Calculated properties

Task: estimate the ωB97M-V//ωB97X-D3(BJ) result for gaseous IrH(CO)2 (name: dicarbonylhydridoiridium).
Answer: iridium 5d content of the orbital containing the added electron in the relaxed negative ion 28 %, carbon 2p content of the orbital containing the added electron in the relaxed negative ion 20 %, carbon 2s content of the orbital containing the added electron in the relaxed negative ion 13 %, iridium 6s content of the orbital containing the added electron in the relaxed negative ion 12 %, oxygen 2p content of the orbital containing the added electron in the relaxed negative ion 8 % and fraction of the relaxed anion's excess-electron orbital outside the occupied free-atom shells 15 %

Q: What does ωB97M-V//ωB97X-D3(BJ) give for gaseous IrOF2 (name: difluorooxoiridium)?
A: The iridium 5d content of the orbital containing the added electron in the relaxed negative ion is 42 %, the iridium 6s content of the orbital containing the added electron in the relaxed negative ion is 27 %, the oxygen 2p content of the orbital containing the added electron in the relaxed negative ion is 16 %, the fluorine 2p content of the orbital containing the added electron in the relaxed negative ion is 13 % and the root-mean-square radius of the excess electron's orbital at the optimized anion geometry is 1.5 Å.